Within ωB97M(2) with measured sublimation enthalpies and rev-vdW-DF2's formation energy of the solid, the reaction Ni(iPr-amd)2(g) + 2 SiH4(g) → NiSi2(s) + 2 CH3CH(CH3)NCHCH3(g) + 2 CH3CN(g) + C2H4(g) + 5 H2(g) (iPr-amd: N,N'-diisopropylacetamidinate) (remark: the same calculation in ωB97M-V missed its lab check) is found to have a reaction enthalpy at 298 K of 1.24 eV.
the reaction Ni(acac)2(g) + 3 O2(g) → Ni(s) + 10 CO(g) + 7 H2(g) (acac: acetylacetonate) was studied in CCSD(T) with measured sublimation enthalpies, where its reaction enthalpy at 298 K equals -3.90 eV.
the reaction Pt(acac)2(g) + 3 HCHO(g) → Pt(s) + 3 C2H4(g) + 7 CO(g) + 4 H2(g) (acac: acetylacetonate) was studied in ωB97M(2) with measured sublimation enthalpies (remark: the same calculation in ωB97M-V missed its lab check), where its reaction enthalpy at 298 K equals 3.61 eV.
Within ωB97M(2) with measured sublimation enthalpies, the reaction Ir(MeCp)(cod)(g) + 9/2 CH3CH(CH3)OH(g) → Ir(s) + 9/2 CH3C(CH2)OH(g) + 7 C2H4(g) (cod: 1,5-cyclooctadiene) (remark: the same calculation in ωB97M-V missed its lab check) is found to have a reaction enthalpy at 298 K of 8.02 eV.
the reaction 3 Mo((CH3)3CN)2(N(CH3)2)2(g) + 5 SiCl4(g) → Mo3Si(s) + 6 CH3C(CH2)CH3(g) + 6 CH3NCH2(g) + 4 SiCl2(g) + 3 N2(g) + 12 HCl(g) was studied in ωB97M-V with measured sublimation enthalpies and rev-vdW-DF2's formation energy of the solid (remark: this method missed its lab check), where its reaction enthalpy at 298 K equals 19.06 eV.
the reaction Ti(CH3CH(CH3)O)4(g) + 2 SiHCl3(g) → TiSi2(s) + 4 CH3C(CH3)O(g) + 6 HCl(g) was studied in ωB97M(2) with measured sublimation enthalpies and rev-vdW-DF2's formation energy of the solid (remark: the same calculation in ωB97M-V missed its lab check), where its reaction enthalpy at 298 K equals 9.15 eV.
Within ωB97M-V with measured sublimation enthalpies and rev-vdW-DF2's formation energy of the solid, the reaction Ti(CH3)2Cp2(g) + SiCl4(g) → TiSi(s) + 6 C2H2(g) + 4 HCl(g) (remark: this method missed its lab check) is found to have a reaction enthalpy at 298 K of 15.25 eV.
Within CCSD(T) with measured sublimation enthalpies, MoOCl4(g) + 2 Al(CH3)3(g) -> Mo(s) + 2 Al(CH3)Cl2(g) + CO(g) + 3 CH4(g) is found to have a reaction enthalpy at 298 K of -5.62 eV.
the reaction RhCp(CO)2(g) + 29/6 O3(g) → Rh(s) + 7 CO2(g) + 5/2 H2O(g) was studied in ωB97M-V with measured sublimation enthalpies (remark: this method missed its lab check), where its reaction enthalpy at 298 K equals -42.07 eV.